DFT results

| compound | space group | case | method | remark | result |
|---|---|---|---|---|---|
| MgCdGe2As4 | I-4 | (114) surface | r2SCAN+rVV10 | - | surface energy per unit area 0.9 J/m² |
| Ca2Mn3O8 | C2/m, No. 12 | - | r2SCAN+U | the magnetic order is undecided | magnetic moment 0.7 μB per atom |